Formula & Space group & System & Functional & Remark & Result \\
\hline
Na$_{2}$AuP (sodium gold phosphide) & Cmcm, no. 63 & -0.5% [001] uniaxial strain & HSE06@PBE & - & calculated direct gap E$_{g}$,dir 0.814 eV \\
MoRuN & I-4m2 & at 12 GPa & r²SCAN & - & (V − V$_{0}$)/V$_{0}$ -3.919 % \\
boron monophosphide (BP) & - & isolated sheet & GGA-PBE & - & average nearest-neighbor distance ⟨d$_{NN}$⟩ 1.857 Å; thickness t measured between outermost atomic centres 0.000 Å; length of lattice vector a 3.216 Å; mean P-site bond distance (CN = 3) 1.857 Å \\
GeSi$_{2}$C$_{2}$ & R3m, no. 160 & at 3 gigapascals & GFN1-xTB (tight binding) & - & average volume per atom 14 Å^3/atom \\
tetragonal FeTe & P4/nmm & - & MACE-MPA-0 (machine-learned potential) & doubtful: it includes the strain energy of another functional's geometry & total energy with respect to the P63/mmc structure -103.0 meV atom⁻¹ \\
SrMgHfTiO$_{6}$ & Pmm2, no. 25 & - & GGA-PBE & - & calculated direct gap E$_{g}$,dir 2.825 eV \\
Sc$_{3}$Ga$_{2}$N$_{5}$ (scandium gallium nitride) & C2/m, no. 12 & -2.25% equibiaxial strain in (100) & GGA-PBEsol & - & length of lattice vector a 10.31 Å; b-axis lattice constant 3.039 Å; unit cell dimension c 7.371 Å; crystal density 5.589 g/cm^3; average nearest-neighbor distance ⟨d$_{NN}$⟩ 2.131 Å; smallest first-neighbour distance of scandium 2.163 Å \\
AlGe$_{2}$TaO$_{6}$ & Fm$\bar{3}$m, no. 225 & at 2 gigapascals & PET-OMat-S (machine-learned potential) & - & average volume per atom 11 Å^3/atom \\